Simulation summary

Crystal & Case & Method & Remark & Result \\
\hline
amorphous SiO2 with 4.1 OH per nm² & reaction O-H* + SiH3Me → O-SiH2Me* + H2 (SiH3Me = methylsilane), 1.45 nm² cell & optB88-vdW//r2SCAN+rVV10 & not checked against measurements; one patch of a glass that a learned potential made; the slab has a lower form & reaction energy (from the separated reactants to the adsorbed products) -1.34 eV; reaction energy (from the separated reactants to the separated products) -1.28 eV; desorption energy of the gaseous product 0.07 eV \\
first intermediate in the aqueous cleavage of the Ge-Ge bond of Ge(GeH3)F2-GeH3 (a cluster model of germanium) by HF2⁻ & 3 further explicit waters, etchant at 1 mol/L, associative path; at this point: adduct & B3LYP-D4/C-PCM & - & Ge-Ge distance (bond to the leaving group) 2.447 Å \\